DFT-r2SCAN predicts that cubic LuRu3C (lutetium ruthenium carbide) in Pm-3m (-1.2% biaxial strain in the (110) plane) has a density ρ of 11.94 g/cc, a ⟨dNN⟩ of 2.205 Å, a distance from lutetium to the closest atom in its first coordination shell of 2.868 Å, a first-shell Lu bond distance (max.) of 2.928 Å and an out-of-plane strain normal to (110) of 0.865 %. Measurements on MnS (α, cubic, Fm-3m) find a density of 4 g/cm³ (298 K). DFT-PBEsol gives rhombohedral manganese monosulfide (MnS) in R-3m a density ρ of 4.528 g/cc, a ⟨dNN⟩ of 2.517 Å, a unit-cell parameter a of 3.574 Å, a cell parameter along the c axis of 8.654 Å and an average of the 6 shortest interatomic distances from the S site of 2.517 Å. rev-vdW-DF2 predicts that HgSnS2 in R3m has a density ρ of 5.690 g/cc, a ⟨dNN⟩ of 2.574 Å, a unit-cell parameter a of 4.081 Å, a cell parameter along the c axis of 23.27 Å and an average of the 3 shortest interatomic distances from the Hg site of 2.488 Å. DFT-PBEsol gives CaMgFeH6 in F-43m (+0.75% biaxial strain in the (110) plane) a density ρ of 2.821 g/cc, a ⟨dNN⟩ of 1.749 Å, a distance from calcium to the closest atom in its first coordination shell of 2.344 Å, a first-shell Ca bond distance (max.) of 2.370 Å and an out-of-plane strain normal to (110) of -0.417 %. PBE+D3(BJ) gives Re2S3Se in P3m1 a density ρ of 8.710 g/cc, a ⟨dNN⟩ of 2.414 Å, a unit-cell parameter a of 3.148 Å, a cell parameter along the c axis of 12.16 Å and an average of the 6 shortest interatomic distances from the Re site of 2.435 Å. DFT-PBEsol predicts that AgBiF4 in Cmmm has a density ρ of 6.067 g/cc, a ⟨dNN⟩ of 2.281 Å, a unit-cell parameter a of 7.446 Å, a unit-cell edge length b of 7.765 Å, a cell parameter along the c axis of 3.719 Å and an average of the 6 shortest interatomic distances from the Bi site of 2.287 Å. DFT-PBEsol gives Li4Ti2SnSiO10 in P-4m2 a density ρ of 3.623 g/cc, a ⟨dNN⟩ of 1.824 Å, a unit-cell parameter a of 6.641 Å, a cell parameter along the c axis of 4.472 Å and an average of the 4 shortest interatomic distances from the Sn site of 1.943 Å. DFT-PBE gives rhombohedral Ag2TaNbO6 (silver tantalum niobium oxide) in R3 a density ρ of 6.930 g/cc, a ⟨dNN⟩ of 2.028 Å, a unit-cell parameter a of 5.393 Å, a cell parameter along the c axis of 16.71 Å and an average of the 6 shortest interatomic distances from the Ag site of 2.549 Å.